Computed values

Mg2TiGeO6 (R3) by SevenNet-l3i5 (machine-learned potential) => elastic modulus C44 69.70 GPa, isotropic Poisson ratio (VRH) 0.292, polycrystalline longitudinal sound velocity 7.976 km s⁻¹, transverse wave speed c_T in a polycrystalline solid 4.323 km s⁻¹, Debye characteristic temperature from elastic data 659.4 K